* SeTe3Zn4 [#215]: vdW-DF-cx volume 27.7 Å³ per atom